Calculated properties

Q: What does optB88-vdW give for SnGeS$_4$ [P2/m] (remark: doubtful)?
A: The m$_h$* (harmonic average over directions) is 0.883 m_e.

Task: estimate the DFT-PBEsol result for potassium gallium fluoride (KGaF$_4$) [I$\bar{4}$m2].
Answer: m$_h$* (harmonic average over directions) 3.721 m_e